First-principles data

crystal & system & functional & remark & result \\
\hline
amorphous InGaZnO4 (cooled at 3 K/ps) & Ga atom (bonded to 4 O; to 5 O without the defect; 2.53 Å from the defect) at an O vacancy (charge +2; the missing O was bonded to 1 In, 2 Ga and 1 Zn; nearest metals In at 2.2 Å, Zn at 2.4 Å, Ga at 2.5 Å, Ga at 2.8 Å and In at 3.1 Å) & HSE06 on r2SCAN geometries & such values missed their lab check; a learned potential made the glass & ⁷¹Ga quadrupole coupling C_Q (eQV_zz/h) 18.7 MHz \\
amorphous Ga2O3 & Ga atom (neighbours O at 1.85, 1.89, 1.91 and 2.28 Å; H at 1.59 Å; nearest metal Ga at 2.91 Å; 1.59 Å from the defect) at an O vacancy holding one H (charge +1; as H on metal; the missing O was bonded to 3 Ga; nearest metals Ga at 1.8 Å, Ga at 2.0 Å, Ga at 2.3 Å, Ga at 3.1 Å and Ga at 3.2 Å) & HSE06 on r2SCAN geometries & such values missed their lab check; a learned potential made the glass & ⁷¹Ga quadrupole coupling C_Q (eQV_zz/h) -20.0 MHz; EFG asymmetry parameter η 0.19 \\